tetragonal Li$_2$BrCl (space group P4/mmm) / PBE / V/N 19.1 Å³ per atom
tetragonal Sr$_2$TiNbO$_6$ (space group I4/m), yttrium replacing strontium (Y$_{Sr}$), 12.5% Y doping / PBEsol / average DOS within approximately ±0.4 eV of the Fermi level 0.254 states/eV per atom
post-perovskite CaRhO$_3$ / WC / average DOS within approximately ±0.4 eV of the Fermi level 0.470 states/eV per atom / spin polarisation in the vicinity of the Fermi level -25.92 % / highest spin moment of any atom 0.570 Bohr magnetons
tetragonal PtNiCuAl$_3$ (space group P4mm), (110) face, 8.4 Å thin film / r2SCAN / average nearest-neighbor distance ⟨d$_{NN}$⟩ 2.502 Å / film thickness measured between the outermost atomic centers 6.562 Å / shortest nearest-neighbor distance 2.382 Å
In2GaSe3 (space group Cm), sheet, 1 layer / HSE06@PBE / E$_{vac}$ − E$_{VBM}$ 6.28 eV
Al2AsSb (space group P-4m2), (100) surface, 19.1 Å film / PBE / E$_{vac}$ − E$_{VBM}$ 4.87 eV
tetragonal AuGaAl (space group P4mm), (110) face, 12.9 Å thin film / r2SCAN / average DOS within approximately ±0.2 eV of the Fermi level 0.308 states/eV per atom
cubic Cd$_3$Ag$_5$Zn$_8$ (space group Pm$\bar{3}$m) / PET-OMat-S (machine-learned potential) / elastic constant C$_{11}$ 73.83 GPa / elastic constant C$_{12}$ 75.01 GPa / elastic constant C$_{44}$ 38.89 GPa / ω$_{max}$(Γ) of the simulation cell 168.6 1/cm
AlGa2As3 (space group P3m1), (11-20) surface, 6.0 Å film / r2SCAN / average nearest-neighbor distance ⟨d$_{NN}$⟩ 2.438 Å / film thickness measured between the outermost atomic centers 4.476 Å / shortest nearest-neighbor distance 2.422 Å
orthorhombic ThPd (space group Pnma), (001) face, 8.7 Å thin film / r2SCAN / average nearest-neighbor distance ⟨d$_{NN}$⟩ 2.886 Å / film thickness measured between the outermost atomic centers 7.273 Å / shortest nearest-neighbor distance 2.846 Å
orthorhombic CrCS (space group Pmn2$_1$) / PBEsol / cell parameter a 2.889 Å / b lattice parameter 5.221 Å / c lattice constant 4.272 Å / volumetric mass density 4.950 g/cm^3 / average nearest-neighbor distance ⟨d$_{NN}$⟩ 1.799 Å / shortest nearest-neighbor distance 1.716 Å
Zn2SeS (space group P-4m2) / PBEsol / V/N 20.7 Å³ per atom